First-principles data

formula  case  functional  remark  C_Q(¹⁷O) [MHz]
amorphous InGaZnO4  O atom (bonded to 3 In and 1 Zn; 3.51 Å from the defect) at interstitial H (charge -1; as a hydroxyl; nearest metals In at 2.6 Å, Zn at 2.6 Å, Ga at 2.7 Å, In at 2.7 Å and In at 2.7 Å)  LAK on r2SCAN geometries  such values missed their lab check; a learned potential made the glass; metals trap two of the electrons, and in HSE06 such forms are almost never as stable as charge +1  -2.54